DFT results

- stannite Cu$_{2}$CdSnSe$_{4}$ in I$\bar{4}$2m, As$_{Se}$ defect, substituted fraction x = 1/16: optPBE-vdW calculated gap between filled and empty levels 0.000 eV
- RbPbAs in P63mc, neutral Pb vacancy, 24-atom cell, from the pure elements: DFT-HSE06 (remark: doubtful: it includes the strain energy of another functional's geometry) formation energy 2.45 eV
- Hf3Zr7Ga3Sb3 in P-62m, neutral Zr-on-Hf antisite, 32-atom cell: SG4 density of states within about 0.4 eV of the Fermi level 0.619 states/eV per atom
- Ta$_{2}$NbV$_{2}$N$_{5}$ in P3m1, Ti$_{V}$ defect (site 1 of 2), substituted fraction x = 1/8: DFT-HSE06 (remark: doubtful: it includes the strain energy of another functional's geometry) substitution energy -0.68 eV
- MgHg$_{2}$S$_{3}$ in Imm2: optB86b-vdW (remark: doubtful: it includes the strain energy of another functional's geometry) formation energy -0.64 eV/atom
- Ti$_{2}$Al in Pnma, (001) facet, film 12.6 angstroms in thickness: MS-B86bl (remark: doubtful: it includes the strain energy of another functional's geometry) surface energy 1.93 J/m2
- PtAu$_{2}$Zn in P4/mmm, neutral V$_{Zn}$ defect, 32-atom host supercell, chemical potentials taken from the elemental phases: DFT-HSE06 (remark: doubtful: it includes the strain energy of another functional's geometry) formation energy 1.72 eV
- SrBeSbH in P3m1, (11$\bar{2}$0) facet, film 12.6 angstroms in thickness: DFT-PBEsol electron affinity 3.30 eV